DFT results

| formula | space group | system | method | lowest optical-branch frequency at the BZ center (negative for an imaginary mode) [cm⁻¹] |
|---|---|---|---|---|
| beta-cristobalite SiO2 | #227 | biaxially strained by +0.5% in the (111) plane | PET-OMAD-S+D3(BJ) (machine-learned potential) | -85.72 |
| Pb3SnSeTe3 | #123 | - | SCAN | -48.42 |
| cadmium mercury zinc selenide (CdHgZnSe3) | #8 | - | PET-OMAD-S (machine-learned potential) | 29.61 |
| AsAlN2 | #156 | - | optB88-vdW | 97.91 |